First-principles data

According to PET-MAD-S 1.6 (machine-learned potential), orthorhombic TaNbSiGe (space group Pmm2, orthorhombic) has a formation energy from the elements of -0.25 eV/atom.
At the SevenNet-l3i5 (machine-learned potential) level, CaPbC4N4S4 (space group C2) shows a bulk modulus B of 24 GPa.
According to HISS, rhombohedral RuNi (space group R-3m, rhombohedral) has a calculated electronic band gap of 0.00 eV.
According to DFT-PBEsol, rhombohedral CuAuO2 (space group R-3m, rhombohedral) has an electronic DOS in a window of about ±0.2 eV centered on the Fermi energy of 0.472 states/eV per atom and an avg. Fermi velocity v_F of 3.422 10⁵ m/s.
At the DFT-r2SCAN level, trigonal In3AlAs2Bi2 (space group P3m1, trigonal) shows an average volume per atom of 31.7 Å3/atom.
At the DFT (LDA) level, tetragonal TaNi2Si2 (space group I4/mmm, tetragonal) shows a lowest ω_opt(Γ) (< 0 if imaginary) of 137.9 cm⁻¹.
According to PET-MAD-S 1.6 (machine-learned potential), cubic BaZrF6 (space group Fm-3m, cubic) has a bulk modulus B of 42 GPa.
At the DFT-PBEsol level, rhombohedral Al4P3As (space group R-3m, rhombohedral) (remark: without LO-TO splitting) shows a highest optical phonon frequency at Γ of 358 cm⁻¹.
According to DFT-PBEsol, orthorhombic Ta3AlC (space group Cmcm, orthorhombic) (on the lattice of Ta3GaC) has a lowest ω_opt(Γ) (< 0 if imaginary) of 95.61 cm⁻¹.
At the N12 level, tetragonal HgWO4 (space group I41/a, tetragonal) shows a formation energy from the elements of -1.44 eV/atom. As measured, HgWO4 (C2/c) has a formation enthalpy of -937 kJ/mol (298 K).
According to DFT (LDA), monoclinic GeSi4 (space group C2/m, monoclinic) has a calculated electronic band gap of 0.42 eV. Experimentally, Si0.8Ge0.2 (alloy, amorphous) has an optical gap of 1.62 eV (film, hydrogenated (a-Si1-xGex:H), glow discharge).
According to MS-PBEl, tetragonal ZnLaPt (space group P4/nmm, tetragonal) has an electronic DOS in a window of about ±0.2 eV centered on the Fermi energy of 0.631 states/eV per atom.